Calculated properties

Calculations on Cmcm ScGe2(010) on P63mc GaN(11-20) with r²SCAN+rVV10 (remark: this method failed a lab check: work of separation) yield a work of separation W_sep of 2.90 J/m^2. Calculations on IrErB₄ (211) (space group Pbam, no. 55) with r²SCAN yield a surface energy of 1.96 J/m^2. With r²SCAN+rVV10 with HSE06 band edges, we obtain for BaMg₂Sb₂(10-11) deposited on BaMg₂Bi₂(10-11) a band offset VBM(BaMg₂Sb₂) − VBM(BaMg₂Bi₂) of -0.681 eV and a band offset CBM(BaMg₂Sb₂) − CBM(BaMg₂Bi₂) of -0.0855 eV. Calculations on CaO₂(001) deposited on CuInSe₂(110) with r²SCAN+rVV10 with HSE06 band edges yield a band offset VBM(CaO₂) − VBM(CuInSe₂) of -1.73 eV and a band offset CBM(CaO₂) − CBM(CuInSe₂) of 2.64 eV. Calculations on Fm-3m RbF(100) on Fm-3m BaO(100), fit 2 with r²SCAN+rVV10 with HSE06 band edges yield a band offset VBM(RbF) − VBM(BaO) of -3.71 eV and a band offset CBM(RbF) − CBM(BaO) of 0.810 eV. Calculations on NiTaB (space group Pnma, no. 62) with r²SCAN yield a mass density of 12.79 g cm⁻³, an energy relative to competing phases of -29 meV per atom, an energy of cohesion of 6.94 eV atom⁻¹ and a DOS at EF of 0.08 per eV per atom. Calculations on BAs(111)B on BeS(111)A, fit 4 with r²SCAN+rVV10 yield a work of separation W_sep of 2.83 J/m^2 and a shortest interfacial contact distance of 2.10 Å. Calculations on NH4NaLi2Lu2Be2ScF17 (space group R3) with r²SCAN yield a V/N of 10.6 A^3/atom. With r²SCAN+rVV10 with HSE06 band edges, we obtain for Pm-3m CuAu3(100) on Fm-3m CaS(100) (remark: this method failed a lab check: a barrier's change between two metals on one substrate) a φBn of 1.11 eV and a φBp of 2.28 eV. With HSE06 with spin–orbit coupling, we obtain for In0.5Ga0.5As/In0.125Al0.1875Ga0.6875As on In0.25Ga0.75As(001) a band offset CBM(In₀.₁₂₅Al₀.₁₈₇₅Ga₀.₆₈₇₅As) − CBM(In₀.₅Ga₀.₅As) of 0.330 eV, a band offset VBM(In₀.₅Ga₀.₅As) − VBM(In₀.₁₂₅Al₀.₁₈₇₅Ga₀.₆₈₇₅As) of 0.157 eV, a calculated bandgap of In₀.₅Ga₀.₅As of 0.731 eV and a calculated bandgap of In₀.₁₂₅Al₀.₁₈₇₅Ga₀.₆₈₇₅As of 1.22 eV. As measured, GeO2 (P42/mnm) has a formation enthalpy of -580 kJ/mol (α, tetragonal). Calculations on argutite (germanium(IV) oxide) with r²SCAN yield a ΔHf of -1.82 eV atom⁻¹. Calculations on DyH₂(111) on MgO₂H₂(0001) with r²SCAN+rVV10 yield a shortest interfacial contact distance of 1.66 Å and a potential step due to the interface dipole of 1.27 eV.